First-principles data

Crystal; Symmetry; System; Method; Mean outward shift of the defect site's first shell of neighbours [Å]; Largest shift of a host atom [Å]
YCuAl2; C2/m, no. 12; neutral point defect Vac_{Al}, 36-atom cell; DFT-r2SCAN; -0.014; 0.150
Ga2Al3BN6; R3, no. 146; neutral point defect Vac_{Al}, 48-atom cell; DFT-HSE06; 0.147; 0.252
MgCu2GeSe4; I-42m; neutral Cu vacancy, 32-atom cell; DFT-r2SCAN; -0.097; 0.127
Sr2LaCu9; C2/m, no. 12; neutral point defect Vac_{Cu} (site 3 of 3), 36-atom cell; DFT-r2SCAN; 0.096; 0.280